DFT results

[DFT (PBE)] FeCo3B2 in Fmm2, no. 42: formation energy per atom = -0.26 eV/atom
[DFT (LDA)] Nb2AsP in Imm2 (remark: doubtful): density of states within about 0.2 eV of the Fermi energy = 0.180 states/eV per atom
[DFT (PBE)] IrAl5Cu in P-6m2, no. 187, gold atom occupying an aluminum lattice site (Au(Al)) (site 6 of 6), 10% Au-doped: a-axis length = 2.871 Å, unit-cell edge length c = 30.39 Å, average distance from the impurity site to the 12 nearest atoms = 2.904 Å
[PBE+D3(BJ)] K3Cl2Br(001) surface in Immm, no. 71, film 6.9 angstroms in thickness: surface energy γ = 0.47 J m-2
[DFT (PBE)] GaAlO3(010) surface in Cc, no. 9, film 11.2 angstroms in thickness (remark: doubtful: it includes the strain energy of another functional's geometry): surface energy γ = 1.09 J m-2
[WC] Zr2CN in R-3m, no. 166: density of states within about 0.2 eV of the Fermi energy = 0.253 states/eV per atom, average vF = 8.156 10⁵ m/s
[LAK] Li2SiO3 in Cmc21, neutral Li vacancy, 48-atom cell: net spin magnetic moment per cell = 1 μB, largest single-site spin moment (m_max) = 0.206 μB
[DFT (PBE)] PtCdPb(100) surface in P4/nmm, no. 129, film 9.5 angstroms in thickness (remark: doubtful: the k-mesh, or the interpolation on it, may be too coarse): Fermi-level density of states = 0.469 states/eV per atom
[GLLB-SC] CaBe2CS in P3m1: calculated E_gap = 2.44 eV
[MACE-MPA-0+D3(BJ) (machine-learned potential)] Sr3P4 in Cc, no. 9, silicon atom occupying a phosphorus lattice site (Si(P)) (8-fold site), 1 in every 16 substituted: ΔE_sub = 0.89 eV
[PET-OMat-S (machine-learned potential)] alpha-Si3N4 in P31c, neutral Si vacancy (site 2 of 2), 28-atom cell, N-rich: defect formation energy = 8.66 eV
[PW91] Au2O3 in Fdd2, (010) surface, 9.7 Å film: ionization potential (IP) = 6.49 eV